DFT results

We ran HISS+SOC on a two-dimensional crystal of Co2NiTe6 in P-31m, no. 162 (1-layer) and found that its calculated VBM–CBM gap is 0.00 eV. We ran HSE06 on a Fe2Ir(0 0 1) slab in Cmcm, no. 63 (film 10.1 angstroms in thickness) (remark: not the ground state) and found that its calculated VBM–CBM gap is 0.00 eV. We ran HSE06 on a LaScPd2(1 1 0) slab in P4/mmm, no. 123 (film 4.8 angstroms in thickness) and found that its calculated VBM–CBM gap is 0.00 eV. When the (11-20) surface of YScCSe in P63mc (7.2 Å film) is calculated with HSE06, the calculated VBM–CBM gap is 1.74 eV. We ran r2SCAN+D3(BJ)-ATM+SOC on Cd3ZnSTe3 in R3m, no. 160 and found that its calculated VBM–CBM gap is 0.47 eV. We ran HSE06 on a (11-20)-oriented film of PdNi (thickness: approx. 8 Å) and found that its calculated VBM–CBM gap is 0.00 eV. When Pd8CdGa3 in P1, no. 1 is calculated with PBEsol, the calculated VBM–CBM gap is 0.00 eV. When the (11-20) surface of RuNi in P3m1 (6.6 Å film) is calculated with HSEsol, the calculated VBM–CBM gap is 0.00 eV. We ran HSEsol on a SrCuSn2(0 0 1) slab in Cmcm, no. 63 (film 6.8 angstroms in thickness) and found that its calculated VBM–CBM gap is 0.00 eV. When AuAlSe2 in I-42d, no. 122 is calculated with CAM-B3LYP, the calculated VBM–CBM gap is 3.76 eV. When the (100) surface of LaNbPO in P4/nmm (6.0 Å film) is calculated with PBEsol+DMFT, the calculated VBM–CBM gap is 0.00 eV. We ran SG4 on an YRh3P(1 0 0) slab in I4mm, no. 107 (film 3.9 angstroms in thickness) and found that its calculated VBM–CBM gap is 0.00 eV.